DFT results

- cubic Sr6In2NF in Fm-3m: r²SCAN+rVV10 Bader partial charge averaged over Sr sites 1.28 e, Bader partial charge averaged over In sites -2.35 e, Bader partial charge averaged over N sites -2.02 e, Bader partial charge averaged over F sites -0.93 e